YCuO3 (space group Pnma) / r2SCAN shifted to the HSE06 gap / calculated absorption onset relative to the band gap 0.20 eV / lowest photon energy with direct absorption coefficient α_dir ≥ 10 μm⁻¹ 2.02 eV / direct-transition absorption coefficient α(589 nm) 14 per μm / ideal solar cell efficiency for a 0.5 μm thick absorber with direct absorption only 24.0 %
Yb2VF8 (space group P-1) / r2SCAN+U / V/N 13.1 A^3/atom